| crystal | symmetry | case | functional | remark | Cu 2p core-level binding energy shift relative to substitutional Cu on the Hf site in charge state -3 [eV] |
|---|---|---|---|---|---|
| monoclinic HfO2 | P21/c | Ba on Hf's site next to interstitial Cu, charge -1, atom: Cu with 4 O at 1.96 to 2.09 Å and 3 Hf at 2.50 to 2.80 Å, part of the defect | HSE06 ΔSCF on r2SCAN geometries | such values missed their lab check, which had only other elements | 2.69 |